At the r2SCAN level, PtSi2O6 [C2] shows a crystallographic density Dx of 4.74 g/cc, a ΔE vs. competing phases of 51 meV/atom and a cohesive energy (E_coh) of 5.73 eV atom⁻¹.

At the r2SCAN+rVV10 level, Ni3NbSe5 [Pmn21] shows a net magnetization of 0.00 μB per atom.

According to r2SCAN+DMFT at 600 K with a fixed double counting, paramagnetic, Ga3Fe2Mn4 [P-3m1] has a DMFT gap in the paramagnetic phase of 0.0 eV, a max. local √⟨m_z²⟩ (DMFT) of 3.24 μ_B and a max. long-lived local moment mz (DMFT, PM phase) of 2.90 μ_B.

At the r2SCAN+DMFT at 600 K with a fixed double counting, paramagnetic level, Sn4Pd3Fe2Ti4 [P42/nmc] (double counting: fixed, bands: r2scan, kelvin: 600) shows a DMFT gap in the paramagnetic phase of 0.0 eV, a max. long-lived local moment mz (DMFT, PM phase) of 0.61 μ_B and a max. local √⟨m_z²⟩ (DMFT) of 1.83 μ_B.

At the r2SCAN level, Nb2BaK3As4 [Cm] shows a formation energy per atom of -0.75 eV atom⁻¹.

According to an optimally tuned hybrid (PBE-based), KCN [R3m] has an offset of the lowest direct gap above the band gap, calculated with the optimally tuned hybrid of 0.48 eV, a tuned short-range Hartree–Fock exchange fraction of 45.9 % and a spread of the WF selected for tuning of 1.86 Å².

At the r2SCAN+U level, MnCu5O4 [P-1] shows a formation energy per atom of -0.88 eV atom⁻¹.

At the r2SCAN level, the (01-12) surface of Mg2Sc3TiS8 [R-3m] (remark: may be polar) shows an E_surf of 0.77 J m⁻².

According to r2SCAN+rVV10, TaPmBr8 [P-1] has a crystallographic density Dx of 4.80 g/cc and a ΔE vs. competing phases of 42 meV/atom.

According to r2SCAN, Nb3C [Pnma] has a net magnetization of 0.00 μB per atom.

According to r2SCAN, the (102) surface of Cr2TiZrAs2 [Pmc21] has an E_surf of 1.34 J m⁻².

According to r2SCAN, Zr2GeO2 [Amm2] has a V/N of 14.4 Å³/atom.